Simulation summary

- interstitial H in amorphous In-Ga-Zn oxide (In:Ga:Zn = 5:1:6), 162-atom sample no. 4: DD-PBE0 + transition-state theory with r2SCAN prefactors (remark: a learned potential made the glass; the activation energy is too high, to judge by measurements) base-10 logarithm of the defect diffusivity in cm²/s at 100 °C in the +1 charge state -15.2, base-10 logarithm of the defect diffusivity in cm²/s at 200 °C in the +1 charge state -12.3, base-10 logarithm of the defect diffusivity in cm²/s at 300 °C in the +1 charge state -10.4, base-10 logarithm of the defect diffusivity in cm²/s at 400 °C in the +1 charge state -9.1